DFT results

Hf2Zr2TiN5 [I4mm], (110) surface, 9.0 Å film
functional: hybrid DFT (HSE06)
remark: doubtful: it includes the strain energy of another functional's geometry
E_surf: 1.52 J/m^2

trigonal AlGa2Pt2 [P-3m1], (0001) slab, film 10.3 angstroms in thickness
functional: MS-PBEl
remark: doubtful: it includes the strain energy of another functional's geometry
E_surf: 1.19 J/m^2